β-Si3N4(0001) with 6.0 F and 6.0 NH per nm², etch step (*N)2SiF2 + HCl(g) → (*N)SiClF2 + *NH (HCl breaking the Si-N back bond; once the site has reacted with 1 HF; the site also has a dative bond to *NH2), 1.50 nm² cell by transition-state theory on r2SCAN+rVV10 (remark: this method missed its lab check on barriers) -> log10(r/s⁻¹) for barrier crossing per vacant site from the gas at 1 Torr and 25 °C -30.4, log10(r/s⁻¹) for barrier crossing per vacant site from the gas at 1 Torr and 250 °C -16.6, log10(r/s⁻¹) for barrier crossing per vacant site from the gas at 1 Torr and 600 °C -9.1, log₁₀[k(25 °C)/s⁻¹] for reaction from the adsorbed complex -26.5, log₁₀[k(250 °C)/s⁻¹] for reaction from the adsorbed complex -10.4, log₁₀[k(600 °C)/s⁻¹] for reaction from the adsorbed complex -1.8
Ge(100)-(2×1), with one H on each dimer atom, etch step (*Ge)2(*GeH)GeCl + H2O(g) → (*Ge)2GeCl(OH) + *GeH2 (H2O breaking the Ge-Ge dimer bond), 1.28 nm² cell by transition-state theory on HSE06-D3(BJ)//r2SCAN+rVV10 with a ωB97M-V cluster correction (remark: r2SCAN+rVV10 missed its lab check on barriers) -> log10(r/s⁻¹) for barrier crossing per vacant site from the gas at 1 Torr and 25 °C -15.9, log10(r/s⁻¹) for barrier crossing per vacant site from the gas at 1 Torr and 250 °C -8.0, log10(r/s⁻¹) for barrier crossing per vacant site from the gas at 1 Torr and 600 °C -3.6, log₁₀[k(25 °C)/s⁻¹] for reaction from the adsorbed complex -10.4, log₁₀[k(250 °C)/s⁻¹] for reaction from the adsorbed complex -1.0
dried amorphous SiO2, with strained, exposed Si and 1.4 free OH per nm², reaction O-H* + InMe3 → O-InMe2* + CH4 (first ligand exchange), 1.45 nm² cell by transition-state theory on rev-vdW-DF2//r2SCAN+rVV10 (remark: r2SCAN+rVV10 missed its lab check on barriers; one patch of a glass that a learned potential made) -> log10(r/s⁻¹) per free site from the gas at 1 Torr and 200 °C 4.0, log10(r/s⁻¹) per free site from the gas at 1 Torr and 300 °C 3.4, log10(r/s⁻¹) per free site from the gas at 1 Torr and 400 °C 3.0
Si(111) surface with each topmost Si atom bonded to one H atom, etch step (*Si)3Si(CH3) + HF(g) → (*Si)2SiF(CH3) + *SiH (HF breaking the Si-Si back bond), 1.15 nm² cell by transition-state theory on HSE06-D3(BJ)//r2SCAN+rVV10 with a CCSD(T) cluster correction (remark: r2SCAN+rVV10 missed its lab check on barriers; a lower path may exist) -> log10(r/s⁻¹) for barrier crossing per vacant site from the gas at 1 Torr and 25 °C -33.7, log10(r/s⁻¹) for barrier crossing per vacant site from the gas at 1 Torr and 250 °C -18.0, log10(r/s⁻¹) for barrier crossing per vacant site from the gas at 1 Torr and 600 °C -9.5, log₁₀[k(25 °C)/s⁻¹] for reaction from the adsorbed complex -26.7